Simulation summary

Sc3AuN (Pm-3m) / r2SCAN / Bader volume averaged over Sc sites 11.1 Å³ / Bader volume averaged over Au sites 37.1 Å³ / Bader volume averaged over N sites 13.9 Å³
TlHCl2 (I4/mcm) / r2SCAN+rVV10 shifted to the HSE06 gap / index of refraction at 589 nm for light polarized perpendicular to the c-axis 2.04 / refractive index along the c axis at 589 nm 1.97
Ti6Ir2N (titanium iridium nitride) (C2/m) / r2SCAN / titanium 3d density of states at the Fermi energy per eV per titanium atom 1.01 / iridium 5d density of states at the Fermi energy per eV per iridium atom 0.22 / nitrogen 2p density of states at the Fermi energy per eV per nitrogen atom 0.055
La-Rh-Ga compound La2RhGa3 (Fmmm) / r2SCAN / number of electrons in occupied 5d states per La atom 2.0 / band center ε_5d − EF of occupied La states -2.07 eV / number of electrons in occupied 4f states per La atom 0.2 / band center ε_4f − EF of occupied La states -1.34 eV / number of electrons in occupied 4d states per Rh atom 8.4 / band center ε_4d − EF of occupied Rh states -2.17 eV